triclinic ZnCm2(SO4)2(TeO3)2 [#2] by DFT (r2SCAN) => magnitude of the Cm spin magnetic moment with spin-orbit coupling 6.26 μ_B
tetragonal FeWNb2 [#123] by DFT (r2SCAN) => d_NN(Nb–Fe) 2.72 Å, d_NN(Nb–W) 2.76 Å
LiTlSrO3 [P21/m] by DFT (r2SCAN) => cell volume per atom 13.9 Å³/atom
trigonal TaHfLaO6 [#163] by hybrid DFT (HSE06) => calculated minimum direct energy gap 6.02 eV, bandgap calculated with spin–orbit coupling (SOC) 5.98 eV, calculated direct band gap with SOC 5.98 eV
orthorhombic WSrNa2F8 [#47] by hybrid DFT (HSE06) => calculated VBM–CBM gap 3.08 eV
triclinic ZnCu7Ni4 [#2] by DFT (r2SCAN) => mean Bader atomic volume of nickel 11.3 Å^3, mean Bader atomic volume of copper 11.1 Å^3, mean Bader atomic volume of zinc 10.9 Å^3
tetragonal RuCaSb [#129] by DFT (r2SCAN) => volume-normalised absorption cross-section of a small spherical particle in water over 400–700 nm 17 μm²/μm³, volume-normalised absorption cross-section of a small spherical particle in water over 700–1350 nm 7.2 μm²/μm³
C15H14N2O6 [P-1] by r²SCAN+rVV10 => conduction-band effective mass 6.80 m0
Ca2GeSiN4 [I-4] by GW (G₀W₀@r²SCAN) => calculated VBM–CBM gap 5.40 eV
tetragonal AlAgSrGe2 [#119] by DFT (r2SCAN) => silver 4d occupation number per atom 9.8, mean energy of the filled silver 4d states measured from the Fermi level -5.69 eV, aluminum 3p occupation number per atom 2.1, mean energy of the filled aluminum 3p states measured from the Fermi level -4.68 eV, germanium 4s occupation number per atom 1.4, mean energy of the filled germanium 4s states measured from the Fermi level -9.24 eV
tetragonal Co2Zr9P4 [#127] by DFT (r2SCAN) => G 86.3 GPa, Young's modulus 215 GPa, lateral contraction ratio ν 0.25, density ρ 6.57 g/cm³, K 143 GPa, A_U 0.25
orthorhombic Pd2SmGe [#62] by DFT (r2SCAN) => imaginary dielectric function ε_2 (interband only) at 0.5 eV 49, imaginary dielectric function ε_2 (interband only) at 0.75 eV 35, imaginary dielectric function ε_2 (interband only) at 1 eV 30, imaginary dielectric function ε_2 (interband only) at 1.25 eV 27, imaginary dielectric function ε_2 (interband only) at 1.5 eV 25, imaginary dielectric function ε_2 (interband only) at 2 eV 23
rhombohedral Er3PrLi4Te8 [#166] by hybrid DFT (HSE06) (remark: 4f levels left out) => calculated VBM–CBM gap 1.51 eV
Sc3Ta2NbC6 [C2/m] by DFT (r2SCAN) => imaginary dielectric function ε_2 (interband only) at 0.5 eV 26, imaginary dielectric function ε_2 (interband only) at 0.75 eV 32, imaginary dielectric function ε_2 (interband only) at 1 eV 27, imaginary dielectric function ε_2 (interband only) at 1.25 eV 22, imaginary dielectric function ε_2 (interband only) at 1.5 eV 19, imaginary dielectric function ε_2 (interband only) at 2 eV 15
monoclinic FeNbO4 [P2/c] by r²SCAN+U => conduction-band effective mass 15.00 m0
olivine-type MgLiAsO4 by DFT (r2SCAN) => conduction-band effective mass 0.52 m0
trigonal Hg2NaCs3Cl8 [#164] by r²SCAN+rVV10 => formation energy -1.68 eV per atom
YbNiIr [Imma] by DFT (r2SCAN) => ρλ product along the least favorable axis 14.3 ×10⁻¹⁶ Ω m², current spin polarization 17 %
triclinic C16H17NO4S2 [#2] by r²SCAN+rVV10 => cell volume per atom 9.3 Å³/atom
TiVGe [I4/mmm] by DFT (r2SCAN) => ρλ product along the least favorable axis 27.3 ×10⁻¹⁶ Ω m²
monoclinic Sn4Au2Ag [#12], 119Sn Mössbauer spectrum by DFT (r2SCAN) => mean isomer shift δ with respect to CaSnO3 or SnO2 2.41 mm/s
rhombohedral Hf4C3P [#166] by DFT (r2SCAN) => cell volume per atom 13.8 Å³/atom
tetragonal Au2MnMg [#123] by DFT (r2SCAN) => imaginary dielectric function ε_2 (interband only) at 3 eV 10, imaginary dielectric function ε_2 (interband only) at 5 eV 3.8
tetragonal Pu4PaO10 [#87] by r²SCAN+U => bare plasma frequency ω_pl 0.65 eV, root-mean-square Fermi velocity 0.66 ×10⁵ m/s, product of resistivity and mean free path 85.8 ×10⁻¹⁶ Ω m², minimum plasma frequency 0.61 eV, maximum plasma frequency 0.71 eV, figure of merit ρλ along the optimal transport axis 73.4 ×10⁻¹⁶ Ω m²
tetragonal Zn3MgS4 [#121] by DFT (r2SCAN) => energy spacing of the two uppermost valence bands 0.00 eV
monoclinic Cr2MnPbO8 [#12] by r²SCAN+U => chromium 3d occupation number per atom 3.9, centre of gravity of the occupied Cr 3d states with respect to the top of the valence band -4.81 eV, oxygen 2p occupation number per atom 4.7, centre of gravity of the occupied O 2p states with respect to the top of the valence band -3.48 eV
hexagonal Cr3RbS3 [#176] by DFT (r2SCAN) => rubidium 4p occupation number per atom 6.0, centre of gravity of the occupied Rb 4p states with respect to the top of the valence band -11.48 eV, chromium 3d occupation number per atom 4.9, centre of gravity of the occupied Cr 3d states with respect to the top of the valence band -1.78 eV, sulfur 3p occupation number per atom 4.8, centre of gravity of the occupied S 3p states with respect to the top of the valence band -3.65 eV
monoclinic Be2CuBaF8 [#12] by DFT (r2SCAN) => net magnetization 0.08 Bohr magnetons per atom
orthorhombic GaMnFrF6 [#74] by r²SCAN+U shifted to the HSE06 gap => direct absorption onset at α = 1 μm⁻¹ 5.60 eV, calculated absorption onset energy minus bandgap 1.14 eV, direct absorption onset at α = 10 μm⁻¹ 8.20 eV, direct absorption coefficient at 589 nm 0.00 per μm, maximum theoretical PV efficiency for a 0.5-micrometer-thick absorber (direct absorption only) 0.0 %
monoclinic GaNiLa [#12] by DFT (r2SCAN) => lightness (L*) 77, CIE 1976 a* coordinate 2, b* coordinate in CIELAB colour space 1, metric chroma C*_ab 2
monoclinic ScNa3Sb2S6 [#12] by DFT (r2SCAN) => E_hull 41 meV/atom, E_coh per atom 3.68 eV per atom, density ρ 3.47 g/cm³, ΔE_f with SOC -1.165 eV per atom
triclinic C4H6N2O4 [#2] by r²SCAN+rVV10 => mean Bader atomic volume of carbon 5.7 Å^3, mean Bader atomic volume of hydrogen 4.1 Å^3, mean Bader atomic volume of oxygen 15.5 Å^3, mean Bader atomic volume of nitrogen 13.8 Å^3